First-principles data

Br9Rb3Sb2 (space group P21/c, #14)
functional: r²SCAN+rVV10
average Bader volume of Rb: 29.5 Å3
average Bader volume of Sb: 20.4 Å3
average Bader volume of Br: 40.5 Å3

Br6MgPb2 (space group C2/m, #12)
functional: r²SCAN shifted to the HSE06 gap + spin-orbit coupling
refractive index at 27° from [001] at a wavelength of 589 nm: 2.32
nb(589 nm): 2.35
589 nm refractive index along an indicatrix axis inclined at 26° to a: 2.39

IrNi3 (space group C2/m, #12)
functional: r2SCAN
reflectivity for light of wavelength 450 nm: 70 %
reflectivity for light of wavelength 550 nm: 68 %
reflectivity for light of wavelength 633 nm: 70 %
reflectivity for light of wavelength 650 nm: 71 %

Cl4Cs2RbTl (space group P2/m, #10)
functional: r²SCAN+rVV10 shifted to the HSE06 gap
RI (long-wavelength limit): 1.69
electronic contribution to the dielectric constant: 2.84
RI at 589 nm: 1.72
zero-frequency electronic birefringence Δn(0): 0.005
589 nm birefringence: 0.006
Vd: 32